First-principles data

C14H22Cl4N4 in P-1 / r²SCAN+rVV10 shifted to the HSE06 gap / static index of refraction (electronic only) 1.71 / high-frequency dielectric constant ε_∞ 2.93 / real part of the complex refractive index at 589 nm 1.75 / optical anisotropy Δn in the long-wavelength limit 0.217 / 589 nm birefringence 0.238 / Abbe number 30
Li3Y2PuSe6 in C2/m / r2SCAN / Li–Se nearest-neighbor distance 2.82 Å / Y–Se nearest-neighbor distance 2.86 Å / Pu–Se nearest-neighbor distance 2.91 Å
monoclinic Co3Se4 / r2SCAN / σ_abs/V for a small spherical nanoparticle in water at λ = 400–700 nm 17 μm²/μm³ / σ_abs/V for a small spherical nanoparticle in water at λ = 700–1350 nm 4.8 μm²/μm³
RbTlFe2Br8 in P-1, no. 2 / r²SCAN+U+rVV10 shifted to the HSE06 gap / static index of refraction (electronic only) 1.89 / high-frequency dielectric constant ε_∞ 3.59 / real part of the complex refractive index at 589 nm 2.00 / optical anisotropy Δn in the long-wavelength limit 0.061 / 589 nm birefringence 0.074 / Abbe number 8.6
CuFeCrSe4 in P4122, no. 91 / r2SCAN / d ln μ/d ln V of the magnetic moment μ 1.22 / B 75.6 GPa
ScHf2P2 in P4/mbm / r2SCAN / Hf–P nearest-neighbor distance 2.67 Å / Sc–P nearest-neighbor distance 2.71 Å
HfTaCr in Imma, no. 74 / r2SCAN / d ln μ/d ln V of the magnetic moment μ 3.47 / B 125 GPa
Y2ScAl in P4mm / r2SCAN / bulk resistivity times mean free path along the axis where the product is largest 36.7 ×10⁻¹⁶ Ω m²
KPr(SO4)2 in P-1 / r2SCAN / second-order elastic constant C24 -8.8 GPa / second-order elastic constant C25 -2.2 GPa / second-order elastic constant C26 6.8 GPa / second-order elastic constant C34 -8.4 GPa / second-order elastic constant C35 -4.3 GPa / second-order elastic constant C36 -2.8 GPa
Rb2SrSnBr6 in P21/c, no. 14 / r²SCAN+rVV10 / principal EFG component V_zz at the Rb site -1.61 ×10²¹ V/m² / electric field gradient asymmetry η at the rubidium nucleus 0.27 / magnitude of C_Q(Rb) 5.19 MHz / highest Rb NQR frequency 2.63 MHz / principal EFG component V_zz at the Sr site 0.92 ×10²¹ V/m² / electric field gradient asymmetry η at the strontium nucleus 0.15
La2Mg4FeRh in Amm2, no. 38 / r2SCAN / computed band gap 0.00 eV
LaAuSi2 in Cmcm, no. 63 / r2SCAN / silicon 3p occupation number per atom 2.9 / centre of gravity of the occupied Si 3p states with respect to the Fermi energy -3.85 eV